Computed values

| Formula | Symmetry | Case | Method | Remark | Result | experiment |
|---|---|---|---|---|---|---|
| Ba3In2Bi4 | C2/m, #12 | +1.5% axial strain in the [001] direction | r²SCAN | - | a-axis length 18.01 angstrom; unit-cell parameter b 4.875 angstrom; c 8.533 angstrom; density 6.927 g/cm3; avg. NN distance r_NN 3.201 angstrom; shortest center-to-vertex distance in the In coordination polyhedron 2.964 angstrom | - |
| YTlSe2 | R-3m | - | LDA | - | atomic volume 26.7 A^3/atom | - |
| ZrSnSe2Te2 | P-3m1, #164 | (0001) in-plane biaxial strain of -1.5% | HSE06+D3(BJ) | - | calculated band gap E_g 0.00 eV | - |
| RuBC | P21/m | - | r²SCAN | - | ΔH_f 0.33 eV per atom | - |
| Fe5PtNi6 | Immm | - | WC | - | electronic DOS in a window of about ±0.4 eV centered on the Fermi energy 0.769 states/eV per atom; spin polarisation near the Fermi level -43.50 %; highest spin magnetic moment among all atomic sites 2.727 Bohr magnetons | - |
| SrAg4Sb4 | I4/m, #87 | - | HSE | - | calculated band gap E_g 0.00 eV | - |
| MgPt4PdSb | P4/mmm, #123 | - | MACE-MPA-0 (machine-learned potential) | - | lowest zone-centre optic mode frequency (negative when imaginary) 65.98 cm⁻¹ | - |
| C6H8N3S5Re | P-1 | - | r2SCAN+D3(BJ) | - | density 2.443 g/cm3; avg. NN distance r_NN 1.342 angstrom; a-axis length 6.765 angstrom; unit-cell parameter b 9.815 angstrom; c 10.77 angstrom; average S-site bond length (first coordination sphere) 2.186 angstrom | - |
| Cd2Hg5S4Se3 | R3m, #160 | - | r²SCAN | - | ΔH_f -0.36 eV per atom | - |
| cinnabar-type mercury selenide | - | - | GW (G₀W₀@HSE06) | - | photon energy at which the absorption coefficient reaches 10 μm⁻¹ 2.915 eV; optical reflectivity at a wavelength of 589 nm 29.96 %; RI at 589 nm 3.412; absorption index k at 589 nm 0.140; RI at 193 nm 1.475; absorption index k at 193 nm 2.135 | HgSe (F-43m): refractive index 3.46 (at 589 nm) |
| C2H5NO2 | P1, #1 | at p = 4 GPa | r2SCAN+D3(BJ) | - | calculated min. direct gap 5.588 eV | - |
| BaAgAsO4 | P-42c, #112 | - | PBEsol+D3 | doubtful: it includes the strain energy of another functional's geometry | ΔH_f -1.49 eV per atom | - |
| InAlPAs | P3m1 | -3% uniaxial strain along [1-100] | PET-OMAD-S+D3(BJ) (machine-learned potential) | - | strain energy E_s 5.242 meV/atom; uniaxial stress (tension positive) -2.365 GPa | - |
| Mg4Ta2O9 | P-3, #147 | - | MACE-MPA-0 (machine-learned potential) | doubtful | lowest zone-centre optic mode frequency (negative when imaginary) 46.44 cm⁻¹ | - |
| W3Au | Pm-3n | -1.6% uniaxial strain along [111] | rev-vdW-DF2 | doubtful | electronic DOS in a window of about ±0.2 eV centered on the Fermi energy 0.618 states/eV per atom | - |
| TaTi2Se6 | C2/m, #12 | under biaxial strain of -3.6% in the (001) plane, other dimensions fixed | BEEF-vdW | - | electronic DOS in a window of about ±0.2 eV centered on the Fermi energy 0.443 states/eV per atom; strain energy E_s 15.75 meV/atom; mean in-plane stress σ_∥ (positive = tensile) -2.928 GPa | - |
| zinc metastannate | R32, #155 | - | LDA | - | average electron effective mass 0.19 m_e | - |
| Sc3IrO6 | R-3, #148 | (0001) in-plane biaxial strain of +0.5% | HSE | - | calculated min. direct gap 3.855 eV | - |
| SiC2N4 | Pn-3m, #224 | (001) in-plane biaxial strain of +3% | vdW-DF2 | - | strain energy E_s -2.235 meV/atom; mean in-plane stress σ_∥ (positive = tensile) -0.692 GPa | - |
| Fe5Pt2PdNi2 | P4/mmm, #123 | - | r²SCAN | - | electronic DOS in a window of about ±0.2 eV centered on the Fermi energy 0.614 states/eV per atom; spin polarisation near the Fermi level -54.66 %; highest spin magnetic moment among all atomic sites 3.118 Bohr magnetons | - |
| MnCuZn6 | P4/mmm, #123 | (001) in-plane biaxial strain of +2% | r²SCAN | - | electronic DOS in a window of about ±0.2 eV centered on the Fermi energy 0.252 states/eV per atom; spin polarisation near the Fermi level -18.98 %; highest spin magnetic moment among all atomic sites 3.725 Bohr magnetons | - |
| Al4B3P7 | Imm2, #44 | in the unit cell of Al4B3As7 | HSE | - | calculated min. direct gap 1.869 eV | - |
| iridium diboride | Pmmn, #59 | at p = 10 GPa | GGA-PBEsol | - | calculated band gap E_g 0.00 eV | - |
| BaRhSO6 | P312, #149 | - | GGA-PBEsol | - | atomic volume 13.2 A^3/atom | - |